Within HISS, ZnGaAlSeS2Te (P1) is found to have a lowest optical phonon at the zone centre (negative if imaginary) of 79.02 cm⁻¹. ScRuPtSn (I-4m2) was studied in DFT (r2SCAN), where its energy of formation equals -0.77 eV/atom. Within DFT (PBEsol), Zr2N2O (I4/mmm) is found to have a lowest optical phonon at the zone centre (negative if imaginary) of 163.1 cm⁻¹, a mean electronic relative permittivity of 5.914 and a long-wavelength refractive index (mean over directions) of 2.432. Within DFT (r2SCAN), SrIrGe3 (I4mm) is found to have a calculated band gap of 0.00 eV. MnC2N2S2 (P-1) was studied in r2SCAN+rVV10, where its energy of formation equals -0.15 eV/atom. Within DFT (PBEsol), CdZnSi2As4 (I-4) is found to have an elastic constant C13 of 55.00 GPa, an elastic constant C33 of 99.56 GPa, an elastic constant C44 of 50.15 GPa, a Poisson's ratio (Hill average) of 0.274, a longitudinal speed of sound in a polycrystal of 4.954 km/s and a transverse speed of sound in a polycrystal of 2.765 km/s. Si2GeS6 (Fdd2) was studied in DFT (PBEsol), where its static permittivity equals 6.7. Cd2Sb2O7 (C2/m) was studied in DFT (r2SCAN), where its static permittivity equals 10.1. Within DFT (LDA), AgAlGeSe2S2 (C2) is found to have a mean electron mass of 0.54 m_e. Within DD-RSH-CAM, SrCaS2 (R-3m) is found to have a calculated smallest direct gap of 4.750 eV. Within hybrid DFT (HSE06), CaMgGe (P63mc) (remark: doubtful: it includes the strain energy of another functional's geometry) is found to have an energy of formation of -0.53 eV/atom. Tl2MoO2S2 (C2/c) (lattice parameters set to K2MoO2S2 values) was studied in SevenNet-l3i5 (machine-learned potential), where its lowest optical phonon at the zone centre (negative if imaginary) equals 16.67 cm⁻¹.